Computed values

Within PBE+U, Ni2CsF7 [Cmmm] is found to have a ΔEf of -2.1 eV per atom.

Within HSE06, VLi2Se2 [P-4m2] (AFM, alternating (100) planes) is found to have a theoretical E_gap of 0.0 eV.

Within PBEsol, an isolated sheet of WSSe (biaxial in-plane strain ε = +1%) (remark: doubtful) is found to have an IP of 5.1 eV.

HfSnS4 [P-3m1] was studied in PET-OMAD-S+D3(BJ) (machine-learned potential) (remark: without LO-TO splitting), where its top zone-centre optical mode equals 358 cm⁻¹.

Within LDA, WAu4O4 [I4/mmm] is found to have a density of states N(E) averaged over approximately EF ± 0.2 eV of 0.441 states/eV per atom.

An isolated sheet of PtSnS2Se2 (in-plane uniaxial ε = +1%, ⊥ shortest lattice translation) was studied in rev-vdW-DF2, where its theoretical Eg (direct) equals 1.367 eV.

NbBiLi2O6 [Amm2] (-3% strain applied along the [010] axis) was studied in PET-OMat-S (machine-learned potential), where its volume per atom equals 15 Å^3/atom.

Cd4Se3Te [P3m1] (+1.5% strain applied along the [0001] axis) was studied in bond-order (force field), where its lowest zone-center optical phonon frequency (negative if imaginary) equals 37.28 cm⁻¹.

Al4PAs3 [P-4m2] was studied in r²SCAN, where its theoretical Eg (direct) equals 1.805 eV.

Cu4Mn2Sc3Si6 [Immm] was studied in PBE, where its net spin moment equals 0.0 μ_B/atom.

Within PBE, an isolated sheet of MoWS4 (biaxial in-plane strain ε = +1%) is found to have a strain energy of 2.694 meV atom⁻¹ and an average in-plane stress (tensile positive) of 1.617 N/m.

Within SCAN, AlGa2InO6 [R3] (+1% strain applied along the [1-100] axis) is found to have an electron band mass of 0.26 mₑ.